First-principles data

compound	space group	theory	remark	formation energy [eV per atom]	lab value
Ga$_{2}$Al$_{2}$BN$_{5}$	R3m	r²SCAN+rVV10	-	-1.0	-
Ba$_{2}$SrZr$_{3}$O$_{9}$	P6$_{3}$/mmc	MACE-MPA-0 (machine-learned potential)	-	-3.3	-
Rb$_{2}$NbSeCl$_{5}$	I4mm	r²SCAN+D3(BJ)-ATM	-	-1.8	-
NaIn$_{2}$SbTe$_{2}$	I$\bar{4}$m2	PET-OMAD-S (machine-learned potential)	-	-0.4	-
NbC	Cmcm	DFT-HSE06	-	-0.3	NbC (cubic, Fm-3m): formation enthalpy -138.1 kJ/mol (298 K)
TaRuCoZn	F$\bar{4}$3m	r²SCAN+rVV10	-	-0.3	-
Sr$_{2}$PdSe	R$\bar{3}$m	vdW-DF2	-	-1.6	-
Ta$_{2}$NbMn$_{3}$Co$_{3}$Ga$_{3}$	Imm2	DFT (LDA)	doubtful: it includes the strain energy of another functional's geometry	-0.3	-
Cd3Zn3Se5Te	P3m1	DFT-PBEsol	-	-0.6	-
V2Ru2CoPt3	Fmmm	DFT-r2SCAN	-	-0.3	-
HfRu$_{2}$P$_{2}$	I4/mmm	DFT (LDA)	-	-0.9	-
PtSe	P42/mmc	PET-OMAD-S (machine-learned potential)	-	-0.3	-
ZnZrIrNi	F$\bar{4}$3m	SevenNet-l3i5 (machine-learned potential)	-	-0.5	-
Hf$_{3}$Fe$_{2}$Ni	P4/mmm	BLYP	-	-0.4	-
Al$_{4}$PAs$_{2}$Sb	R3m	DFT-r2SCAN	-	-0.5	-
SrCaRh$_{2}$Sn$_{2}$	Imma	DFT-PBEsol	-	-0.7	-